LaZnSbN (R3m) by MACE-MPA-0 (machine-learned potential) => bulk modulus B 58 GPa
monoclinic AgInSe₂O₈ (C2/m, no. 12) by PET-MAD-S 1.6 (machine-learned potential) => bulk modulus B 32 GPa